DFT results

Within DFT (PBEsol), Sc10BC [No. 12] (remark: doubtful: the cell and its end members may not have kept one structure) is found to have an energy of mixing from Sc5C and Sc5B in the R-3m structure of 11.80 meV/atom.